DFT results

| Compound | Symmetry | System | Functional | Remark | Result |
|---|---|---|---|---|---|
| Ge4 Pd3 | R-3m | - | LDA | - | DOS within ~0.2 eV of E_F 0.390 states/eV per atom |
| Ag1 Al2 Co1 | Fm-3m | (110) face, 4.2 Å film | TASK | - | work function 4.0 eV |
| Fr4TlF5 | I4 | neutral F vacancy (5-fold site), 40-atom cell, from the pure elements | LDA | doubtful: it includes the strain energy of another functional's geometry | E_form 5.3 eV |
| Ba1 Hf1 Se3 | Cmcm | - | MACE-MPA-0 (machine-learned potential) | without LO-TO splitting | highest Γ-point phonon frequency 218 1/cm |
| Zr2VTe6 | C2/m | sheet, 2 layers | r²SCAN+D3(BJ) | - | cleavage energy 0.4 J m-2 |
| La2 Mg1 Y1 | I-4m2 | (100) face, 4.9 Å film | r²SCAN+rVV10 | doubtful: it includes the strain energy of another functional's geometry | surface formation energy 0.9 J m-2 |
| Br6 Cs2 Mn1 | Fm-3m | - | PBEsol | without LO-TO splitting | highest Γ-point phonon frequency 262 1/cm |
| Cd1 S2 Zn1 | Pna21 | (110) face, 10.3 Å film | PBEsol | - | ionization potential 5.9 eV |
| ε-FeSi | - | Ir_{Fe}, 1 in 16 | r²SCAN | doubtful: the cells may be in different spin or electronic states, so their differences needn't come from the stated change | volume change per atom 3.972 % |
| AlSb | F-43m | Ta substituting for Al, 1 in 27 | PBEsol | - | total spin moment per cell 2 Bohr magnetons; largest atomic spin magnetic moment 1.111 Bohr magnetons |
| Al1 Co2 Ge2 | P-3m1 | (0001) face, 9.4 Å film | v2-sregTM | - | work function 4.7 eV |
| Cd4 S1 Se2 Te1 | Amm2 | neutral Te_{i}, 32-atom cell, from the pure elements | PBEsol | - | E_form 1.6 eV |